Simulation summary

IrPtGe4, (110)-oriented film, thickness t ≈ 8 Å by PBEsol → a-axis lattice constant 7.275 Å, b lattice parameter 7.275 Å, average nearest-neighbor distance ⟨d_NN⟩ 2.513 Å, out-of-plane distance between the outermost atoms 6.448 Å
Yb3Cu4Si4 [C2/m], Al substituting for Si (6-fold site), 1 in 12 by N12 → ΔE_sub 0.71 eV
ordered Ta0.8Nb0.2 [#87], (001) face, 11.5 Å thick by rev-vdW-DF2 → work function 3.92 eV
Cd2CoAs2O8 [P-1] by r2SCAN (remark: doubtful) → hole effective mass (harmonic mean over directions) 7.237 m_0